Computed values

Au on Hf's site in monoclinic HfO2 (P21/c) (charge -3, atom: Hf with 7 O at 1.96 to 2.37 Å and 1 Au at 2.81 Å, 2.8 Å from the defect) was studied in r2SCAN ΔSCF (remark: such values missed their lab check, which had only other elements; the frozen core may make Hf's shifts 10 to 20% too large), where its change in hafnium 4f binding energy from its perfect-crystal value equals -0.75 eV, its Hf 4f BE shift due to initial-state effects, relative to the perfect lattice equals -0.62 eV and its final-state contribution to the Hf 4f core-level shift relative to the perfect crystal equals -0.13 eV.